{"compound": "C₂H₄ adsorbed on Al-terminated theta-CuAl₂(001)", "method": "detailed balance with unit sticking on rev-vdW-DF2", "remark": "this method missed its lab check on binding energies", "log10 of the rate constant for desorption in s⁻¹ at 200 °C": 4.5, "log10 of the rate constant for desorption in s⁻¹ at 300 °C": 6.6, "log10 of the rate constant for desorption in s⁻¹ at 400 °C": 8.1}
{"compound": "GaN", "space_group": "P6₃mc, #186", "system": "wurtzite structure, under a constant hydrostatic tension of 2 GPa, in shear on (0001) along [1-100], other stresses relaxed, stress and strain counted from the hydrostatic state", "method": "HSE06 on r2SCAN geometries", "remark": "on a coarse k-mesh that may miss the band edges", "energy gap Eg at the strain of maximum r2SCAN stress [eV]": 1.83}
{"compound": "Si–O bond-breaking step in the wet etching of SiO₂ (modeled by the SiF₃-OSiH₃ cluster) by aqueous HF with HCl", "system": "3 further explicit waters, etchant at 1 mol/L, its parts already together, associative path", "method": "ωB97M-V/C-PCM//B3LYP-D4", "remark": "this method missed its lab check; in ωB97M-V/SMD it lies below a neighboring minimum, so is no barrier from that side", "Gibbs energy ΔG of transition state 2 (transfer of hydrogen) relative to the infinitely separated reactants at 25 °C [kJ mol⁻¹]": 40.7, "G_rel of the 3rd TS (Si-O bond-forming step, T = 25 °C, zero at separated reactants) [kJ mol⁻¹]": 37.0}
{"compound": "AlB2-type LuB₂", "system": "r2SCAN structure", "method": "LAK + Boltzmann transport with a constant relaxation time", "remark": "the same calculation in r2SCAN missed its lab check on Hall coefficients for a constant mean free path", "ordinary RH at 295 K (H ∥ a, low-field limit, negative if electron-like) [×10⁻¹⁰ m³/C]": 0.732, "low-field ordinary Hall coefficient RH at 295 K for B ∥ c [×10⁻¹⁰ m³/C]": -0.304, "ordinary Hall effect (OHE) coefficient averaged over orientations at 295 K (weak field, negative for electrons) [×10⁻¹⁰ m³/C]": 0.387}